DFT results

Calculations on YFe2C2 (space group I4/mmm) (on the lattice of LaFe2C2) with PBEsol+SOC yield a density of states within about 0.2 eV of the Fermi level of 0.667 states/eV per atom. With PBEsol+SOC, we obtain for PdCo$_2$GeSi$_2$ (space group P4/mmm) (remark: doubtful: the result may owe much to the strain of another method's geometry) a density of states within about 0.2 eV of the Fermi level of 0.641 states/eV per atom. With HSE06, we obtain for WNb$_3$C$_2$N$_2$ (space group P3m1) a density of states within about 0.2 eV of the Fermi level of 0.161 states/eV per atom. Calculations on HfGe (space group Immm) with vdW-DF3-opt1 yield a density of states within about 0.2 eV of the Fermi level of 0.858 states/eV per atom and a mean Fermi velocity of 3.693 10⁵ m/s. With LDA, we obtain for IrTi$_4$Zr (space group C2/m) (+1.5% biaxial strain in the (001) plane) a density of states within about 0.2 eV of the Fermi level of 1.184 states/eV per atom. Calculations on GaNi$_2$Na (space group P6$_3$/mmc) with HISS yield a density of states within about 0.2 eV of the Fermi level of 0.246 states/eV per atom. Calculations on AuRu$_2$Co (space group P4/mmm) with r2SCAN+rVV10 yield a density of states within about 0.2 eV of the Fermi level of 0.956 states/eV per atom, a mean Fermi velocity of 3.620 10⁵ m/s, a spin polarisation near the Fermi level of 9.04 % and a largest spin moment on one atom of 1.991 μB. Calculations on Ni$_2$PdLu$_3$ (space group P4/mmm) with AM05 yield a density of states within about 0.2 eV of the Fermi level of 0.607 states/eV per atom. With OFR2, we obtain for PtCdBa (space group P4/nmm) (+2.4% biaxial strain in the (001) plane, other dimensions held) a density of states within about 0.2 eV of the Fermi level of 0.288 states/eV per atom. With vdW-DF3-opt2, we obtain for Al$_3$Ru (space group P6$_3$/mmc) a density of states within about 0.2 eV of the Fermi level of 0.258 states/eV per atom. Calculations on Co3AgAl4 (space group Im-3m) with PBEsol yield a density of states within about 0.2 eV of the Fermi level of 0.509 states/eV per atom, a spin polarisation near the Fermi level of 20.07 %, a shear modulus (Hill average) of 76.81 GPa, a Young's modulus (Hill average) of 199.8 GPa, an elastic constant C11 of 217.7 GPa and an elastic constant C12 of 141.4 GPa. With optB86b-vdW, we obtain for Cr$_2$VHfN$_2$ (space group Amm2) (on the lattice of HfVMo2N2) a density of states within about 0.2 eV of the Fermi level of 0.869 states/eV per atom, a spin polarisation near the Fermi level of -2.39 % and a largest spin moment on one atom of 1.542 μB.